* Sc2Co3Rh (P63/mmc): r²SCAN average Bader volume of Sc 10.7 Å³, average Bader volume of Co 14.8 Å³, average Bader volume of Rh 20.5 Å³
* GeSi3O8 (P3221): r²SCAN average Bader volume of Ge 7.5 Å³, average Bader volume of Si 2.7 Å³, average Bader volume of O 17.3 Å³
* tetragonal Sr2TiPd3As4 (P-4m2, tetragonal): r²SCAN average Bader volume of Sr 18.4 Å³, average Bader volume of Ti 12.4 Å³, average Bader volume of Pd 20.7 Å³, average Bader volume of As 22.8 Å³
* monoclinic CaB2S4 (Cc, monoclinic): r²SCAN average Bader volume of Ca 15.2 Å³, average Bader volume of B 3.7 Å³, average Bader volume of S 27.7 Å³
* monoclinic Ca3MoO6 (C2/m, monoclinic): r²SCAN average Bader volume of Ca 12.0 Å³, average Bader volume of Mo 8.3 Å³, average Bader volume of O 14.3 Å³
* tetragonal Y5PtAu4 (P4/mmm, tetragonal): r²SCAN average Bader volume of Y 15.3 Å³, average Bader volume of Pt 29.3 Å³, average Bader volume of Au 30.1 Å³
* Ca3Rh(CN)3 (P63/m): r²SCAN average Bader volume of Ca 13.6 Å³, average Bader volume of Rh 28.3 Å³, average Bader volume of C 11.4 Å³, average Bader volume of N 19.0 Å³
* monoclinic K3SrAm2O6 (C2/m, monoclinic): r²SCAN average Bader volume of K 19.4 Å³, average Bader volume of Sr 16.9 Å³, average Bader volume of Am 17.5 Å³, average Bader volume of O 16.2 Å³
* monoclinic Gd3Pd2 (P2_1/c, monoclinic): r²SCAN average Bader volume of Gd 21.7 Å³, average Bader volume of Pd 28.7 Å³
* orthorhombic NdPd2Ge (Pnma, orthorhombic): r²SCAN average Bader volume of Nd 19.2 Å³, average Bader volume of Pd 20.2 Å³, average Bader volume of Ge 17.0 Å³
* hexagonal Pd6GaSb2 (P-62m, hexagonal): r²SCAN average Bader volume of Pd 16.9 Å³, average Bader volume of Ga 11.3 Å³, average Bader volume of Sb 17.8 Å³
* monoclinic La8Ag2Zn (C2/m, monoclinic): r²SCAN average Bader volume of La 30.8 Å³, average Bader volume of Ag 34.3 Å³, average Bader volume of Zn 32.6 Å³
* RhPdZnGa (P4mm): r²SCAN average Bader volume of Rh 16.4 Å³, average Bader volume of Pd 16.5 Å³, average Bader volume of Zn 11.0 Å³, average Bader volume of Ga 11.1 Å³
* orthorhombic ScMnGa4 (Pmma, orthorhombic): r²SCAN average Bader volume of Sc 11.1 Å³, average Bader volume of Mn 13.7 Å³, average Bader volume of Ga 18.1 Å³
* alpha-tellurium(I) iodide: r2SCAN+rVV10 average Bader volume of Te 33.9 Å³, average Bader volume of I 44.1 Å³
* monoclinic C10H16BrCuN4S2 (C2/c, monoclinic): r2SCAN+rVV10 average Bader volume of N 10.8 Å³, average Bader volume of H 6.3 Å³, average Bader volume of Cu 18.6 Å³, average Bader volume of C 9.5 Å³, average Bader volume of S 29.4 Å³, average Bader volume of Br 38.6 Å³